| Crystal | System | Method | Remark | Thermochemical threshold energy at 0 K [eV] |
|---|---|---|---|---|
| gas-phase dissociative electron attachment e⁻ + TeCl(NEtMe) → TeCl + NEtMe⁻ | - | r2SCAN-D4//ωB97X-D3(BJ) | not checked against measurements | 1.27 |
| non-resonant production of the Sb⁺/H⁻ ion pair by electron impact on gaseous SbH | - | CCSD(T)//ωB97X-D3(BJ) | not checked against measurements; an atom's spin-orbit lowering may be too small | 10.40 |
| O⁺ fragment ion production via e⁻ + ReO2Cl → ReOCl + O⁺ + 2e⁻ in the gas phase | - | B2GP-PLYP-D3(BJ)//ωB97X-D3(BJ) | not checked against measurements | 20.67 |
| gas-phase ion-pair formation e⁻ + Hacac → CH3C(CH)OH⁻ + CH3CO⁺ + e⁻ | parent molecule: acetylacetone (enol) | B2GP-PLYP-D3(BJ)//ωB97X-D3(BJ) | not checked against measurements | 10.49 |
| gas-phase ion-pair formation e⁻ + SiCl4(PMe3) → SiCl3(PMe3)⁺ + Cl⁻ + e⁻ | - | r2SCAN-D4//ωB97X-D3(BJ) | not checked against measurements | 5.40 |
| F atom elimination from SiF3(OH) upon gas-phase electron capture to leave the SiF2(OH)⁻ anion | - | ωB97M-V//ωB97X-D3(BJ) | not checked against measurements | 4.87 |
| F⁻ formation from gaseous SF2 by electron-induced ion-pair dissociation, leaving SF⁺ | - | ωB97M-V//ωB97X-D3(BJ) | not checked against measurements | 10.70 |
| gas-phase dissociative ionization e⁻ + AsH2(NHMe) → AsH2⁺ + NHMe + 2 e⁻ | - | r2SCAN-D4//ωB97X-D3(BJ) | not checked against measurements | 11.95 |
| the gas-phase dissociative electron attachment e⁻ + CH2=CHCN → C2H3 + CN⁻ | parent molecule: acrylonitrile | CCSD(T)//ωB97X-D3(BJ) | not checked against measurements | 1.75 |
| Cl atom elimination from ScFCl2 upon gas-phase electron capture to leave the ScFCl⁻ anion | - | B2GP-PLYP-D3(BJ)//ωB97X-D3(BJ) | not checked against measurements | 3.99 |
| gas-phase dissociative electron attachment e⁻ + AlMe3(NHMe2) → AlMe2(NHMe2)⁻ + CH3 | - | CCSD(T)//ωB97X-D3(BJ) | not checked against measurements | 3.40 |
| gas-phase ion-pair process e⁻ + Rh(OH)3 → Rh(OH)2⁺ + OH⁻ + e⁻ | - | CCSD(T)//ωB97X-D3(BJ) | not checked against measurements; some of this molecule's thresholds have a large triples correction; a ground state's spin is unsure | 10.12 |
| Cl⁻ formation from gaseous NiHCl by electron-induced ion-pair dissociation, leaving NiH⁺ | - | CCSD(T)//ωB97X-D3(BJ) | not checked against measurements | 8.44 |
| gas-phase dissociative ionization e⁻ + S(OH)(OEt) → S(OEt) + OH⁺ + 2 e⁻ | - | ωB97M-V//ωB97X-D3(BJ) | not checked against measurements | 16.12 |
| gas-phase ion-pair formation e⁻ + HiPr-fmd → CH3CHNCHNHCH(CH3)2⁺ + CH3⁻ + e⁻ | parent molecule: N,N'-diisopropylformamidine | ωB97M-V//ωB97X-D3(BJ) | not checked against measurements | 8.68 |
| gas-phase dissociative electron attachment e⁻ + Al(nBu)Cl2 → AlCl2⁻ + nBu | - | CCSD(T)//ωB97X-D3(BJ) | not checked against measurements | 1.09 |
| loss of H⁻ from RuH2(CO)3 on gas-phase electron attachment to leave neutral RuH(CO)3 | - | ωB97M-V//ωB97X-D3(BJ) | not checked against measurements | 2.11 |
| gas-phase dissociative ionization e⁻ + AsH(OMe) → As(OMe) + H⁺ + 2 e⁻ | - | PBE0-D3(BJ)//ωB97X-D3(BJ) | not checked against measurements | 16.42 |
| reaction ClNO2(g) + e⁻ → ClNO⁻(g, weakly bound fragment complex) + O(g) | - | PBE0-D3(BJ)//ωB97X-D3(BJ) | not checked against measurements | 1.09 |
| Cl atom elimination from ZrCl3(NC4H8) upon gas-phase electron capture to leave the ZrCl2(NC4H8)⁻ anion | ligand: pyrrolidino | PBE0-D3(BJ)//ωB97X-D3(BJ) | not checked against measurements | 4.32 |
| Cl⁻ formation from gaseous RuF3Cl by electron-induced ion-pair dissociation, leaving RuF3⁺ | - | r2SCAN-D4//ωB97X-D3(BJ) | not checked against measurements; a ground state's spin is unsure | 9.69 |
| the gas-phase dissociative electron attachment e⁻ + SiCl2Br → SiCl2 + Br⁻ | - | r2SCAN-D4//ωB97X-D3(BJ) | not checked against measurements | -0.85 |
| the gas-phase dissociative electron attachment e⁻ + GeH2(OMe2) → GeH(OMe2) + H⁻ | - | CCSD(T)//ωB97X-D3(BJ) | not checked against measurements | 2.30 |
| gas-phase dissociative electron attachment e⁻ + SbH2(NHMe) → SbH(NHMe) + H⁻ | - | r2SCAN-D4//ωB97X-D3(BJ) | not checked against measurements | 1.91 |
| gas-phase EI fragmentation pathway Cu(CO)2 + e⁻ → [Cu(CO)]⁺ + CO + 2e⁻ | - | PBE0-D3(BJ)//ωB97X-D3(BJ) | not checked against measurements | 8.03 |
| O⁻ formation from gaseous SeOCl2 by electron-induced ion-pair dissociation, leaving SeCl2⁺ | - | CCSD(T)//ωB97X-D3(BJ) | not checked against measurements | 11.58 |
| the gas-phase dissociative ionization e⁻ + GeH2(NH2)2 → GeH2(NH2)⁺ + NH2 + 2 e⁻ | - | r2SCAN-D4//ωB97X-D3(BJ) | not checked against measurements | 10.29 |
| gas-phase dissociative ionization e⁻ + AlH2(NHMe) → AlH2⁺ + NHMe + 2 e⁻ | - | PBE0-D3(BJ)//ωB97X-D3(BJ) | not checked against measurements | 11.33 |
| gas-phase dissociative electron attachment e⁻ + ZnEt(NCO) → Zn(NCO)⁻ + C2H5 | - | B2GP-PLYP-D3(BJ)//ωB97X-D3(BJ) | not checked against measurements | 0.80 |
| F atom elimination from SbHF2 upon gas-phase electron capture to leave the SbHF⁻ anion | - | B2GP-PLYP-D3(BJ)//ωB97X-D3(BJ) | not checked against measurements | 3.29 |
| gas-phase ion-pair formation e⁻ + SiMe2(nPr) → SiMe2⁻ + nPr⁺ (rearranged) + e⁻ | - | B2GP-PLYP-D3(BJ)//ωB97X-D3(BJ) | not checked against measurements | 9.31 |
| gas-phase dissociative electron attachment e⁻ + ZnEt(iBu) → ZnEt⁻ + iBu | - | r2SCAN-D4//ωB97X-D3(BJ) | not checked against measurements | 2.01 |